DFT results

1. Ba2 O5 Sb2 [P2$_{1}$/c], under biaxial strain of -1% in the (001) plane: PBE (remark: doubtful) orientationally averaged effective hole mass (harmonic average) 1.280 m0